Calculated properties

Within r²SCAN, the (101) facet of CuAl2-type FeSn2 is found to have a surface energy of 0.75 J m⁻².

Within r²SCAN, Mg(N3)2 (Fddd) is found to have a calculated Kane energy parameter of the lowest vertical band-to-band transition of 0.01 eV.